Calculated properties

When the recoil ejection of O from the surface of fluorinated bixbyite In2O3(111), with 10.1 F per nm² (kick along the outward normal to the O atom, which has 4 O-In bonds to the surface and lies 2.36 Å below the highest atom, 1.78 nm² cell at 0 K, one trajectory after a recoil of 8.522 eV) is calculated with r2SCAN molecular dynamics, the restoring force on the oxygen atom at t = 66.39 fs is 0.42 eV/Å and the restoring force on the oxygen atom at t = 84.39 fs is 0.19 eV/Å.

When Au at an Ta site in a-Ta4N (mean over sites) is calculated with DFT (r2SCAN) (remark: not checked against measurements; a learned potential made the glass; some hops differ from the host atom's; only 2 sites gave a value; sites were chosen for an easy hop of the host's atom), the solute–vacancy binding energy for an adjacent Ta vacancy (positive = attraction) is 0.02 eV and the vacancy-hop activation energy relative to Ta self-diffusion (migration barrier difference minus binding energy) is 0.20 eV.

When interstitial O near the interface of Al2O3 on Al0.25Ga0.75N(0001) (0.9 Å into the amorphous Al2O3 from interface 1, the Ga face, (0001), of Al0.25Ga0.75N against Al2O3, bonded to 3 Al at charge +1, bonded to 3 Al at charge -2) is calculated with hybrid DFT (HSE06) (remark: one site in one model; the defect moves or rebonds away from this site; its depth differs with its charge; this method missed its lab check), the effective correlation energy U (negative for negative-U behavior), charge state 0 is 1.31 eV.

We ran r2SCAN-D4//ωB97X-D3(BJ) on the gas-phase oxidative addition IrCp + CH3OH → IrH(CH3O)Cp (remark: the same calculation in ωB97M-V missed its lab check on activation energies; strong spin-orbit coupling is left out) and found that its activation enthalpy ΔH‡ at 298 K for the singlet pathway from isolated reactants is -86.6 kJ/mol.

When the reaction Ru(CH2CHCHCH2)(PhEt)* + O* → Ru(CH2CHCCH2)(PhEt)* + OH* on Ru(10-15) precovered with 5.9 O per nm² (1.69 nm² cell, PhEt: ethylbenzene) is calculated with RPBE//rev-vdW-DF2 (remark: the layer rearranges into a higher form than its reference, and a lower one may exist; the search may have missed a lower arrangement of the layer), the Ea relative to separately adsorbed reactants is 1.89 eV.

We ran r2SCAN with a full core hole on an O atom (of a hydroxyl; neighbours Ga at 1.83 Å (which has 4 O), In at 2.16 Å (6 O), In at 2.26 Å (7 O); H at 1.110 Å; 1.11 Å from the defect) at interstitial H (charge +1; as a hydroxyl; nearest metals Ga at 2.4 Å, Ga at 2.5 Å, In at 2.6 Å, In at 2.6 Å and In at 2.7 Å) in amorphous In-Ga oxide (In:Ga = 1:1) (remark: such values missed their lab check; a learned potential made the glass) and found that its O K-edge XAS onset shift vs. the same atom in the defect-free structure is 0.77 eV and its defect-induced shift of the same atom's O K-edge absorption centroid is 1.08 eV.

When a single interstitial Ni atom in a-Hf2Si2O5N2 (charge +1, mean over cells' lowest sites) is calculated with DFT (r2SCAN) (remark: this method missed its lab check; a learned potential made the glass), the distance from Ni to its nearest neighbor is 2.00 angstrom.

We ran CCSD(T)//ωB97X-D3(BJ) on the gas-phase dissociative ionization e⁻ + BMe2(acac) → BMe(acac) + CH3⁺ + 2 e⁻ (acac: acetylacetonato) (remark: not checked against measurements) and found that its 0 K thermochemical threshold energy is 12.07 eV.

When the aqueous cleavage of the Si-H bond of SiF3-H by water (helped by H3PO4) (3 further explicit waters, etchant at 1 mol/L, associative path) is calculated with LC-ωPBE-D3(BJ)/SMD//B3LYP-D4 (remark: this method missed its lab check), the relative Gibbs energy of the pre-reactive complex (25 °C, separated reactants as zero) is 32.3 kJ/mol, the Gibbs free energy of the first transition state (Si-O bond formation and H transfer) relative to the separated reactants at 25 °C is 58.5 kJ/mol, the ΔGIM relative to the sum of the isolated reactants (adduct intermediate, T = 25 °C) is 6.9 kJ/mol, the ΔG_TS2 (Si-H breaking + H transfer, T = 25 °C, relative to the free reactants) is 68.5 kJ/mol and the free energy of the product complex with respect to the isolated reactants at 25 °C is -61.7 kJ/mol.

We ran PBEsol on HSE06 geometries on a phosphorus substitutional on nitrogen next to an iron substitutional on gallium (PN–FeGa) in wurtzite GaN (P6_3mc, #186) (charge 0, spin 5/2, about C3v symmetry, nucleus: Ga with 4 N at 1.93 to 1.96 Å, 2.94 Å from the atom with the most spin, mean of 3 alike) and found that its ⁶⁹Ga nuclear quadrupole coupling eQV_zz/h is -6.35 MHz and its integrated spin magnetization in the atom's Voronoi volume is 0.012 electrons.

We ran transition-state theory on HSE06-D3(BJ)//r2SCAN+rVV10 on the reaction O-H* + B(OiPr)3 → O-B(OiPr)2* + iPrOH (first ligand exchange) on α-cristobalite SiO2(101) with a single-silanol surface concentration of 4.9 × 10¹⁴ cm⁻² (1.63 nm² cell) (remark: r2SCAN+rVV10 missed its lab check on barriers) and found that its log10(kf/s⁻¹) at 100 °C starting from the adsorbed pre-reaction complex is 0.4, its log10(kf/s⁻¹) at 200 °C starting from the adsorbed pre-reaction complex is 2.8, its log10(kf/s⁻¹) at 300 °C starting from the adsorbed pre-reaction complex is 4.3 and its log10(kf/s⁻¹) at 400 °C starting from the adsorbed pre-reaction complex is 5.4.

When a surface Al atom (bonded to 3 Al, and to F and N of the adsorbate; 1.1 Å above the adsorbate-free surface's top heavy atom) beside reacted NF3 (split into N (on Al) and 3 × F (on Al)) on bare (111)-oriented aluminum surface (coverage 0.91 per nm²) is calculated with r2SCAN on r2SCAN+rVV10 geometries (remark: other products may be lower), the Bader atomic charge q(Al) in the electronic ground state is 1.54 e and the QTAIM charge of Al in the presence of the core hole, including the hole's charge is 0.73 e.